Within r2SCAN ΔSCF on r2SCAN+rVV10 geometries, a surface W atom (bonded to 10 W, and to Cl and In of the adsorbate; 0.1 Å above the adsorbate-free surface's top heavy atom) beside reacted InCl3 (split into In (on W) and 3 × Cl (on W)) on pristine W(110) (surface coverage 0.88 nm⁻²) (remark: its lab check passed, but had no case like this; other products may be lower) is found to have an E<sub>B</sub>(W 4f7/2) (E<sub>F</sub> = 0, calibrated to one experimental line) of 31.32 eV, a W 4f7/2 core-level shift with respect to the substrate line of -0.07 eV, an initial-state contribution to the W 4f7/2 core-level shift relative to the substrate peak of 0.10 eV and a final-state relaxation term in BE(W 4f7/2) − BE(substrate W 4f7/2) of -0.17 eV.